Calculated properties

## RbLaMnWO6 (P21)
r²SCAN+U results
net spin moment: 0.00 μB per atom

## Y2Ge5 (Pmmn), (112) surface
RPBE results
adsorption energy of intact N2 (RPBE): -0.24 eV

## Ti3GeO8 (C222), (101) surface
band alignment (HSE06, as a correction to r²SCAN) results
remark: about 1.0 eV more on a face of like energy
HSE06 CBO vs. GaAs: -0.41 eV
HSE06 barrier min(Φe, Φh) for injection from GaAs at the most stable surface: -0.41 eV

## GdDy3Ni4 (Pm)
r²SCAN results
square root of the Fermi-surface average of v_F²: 3.60 10⁵ m/s
a-axis plasma frequency: 2.80 eV
plasma frequency along the b axis: 3.76 eV
plasma energy along the c direction: 3.59 eV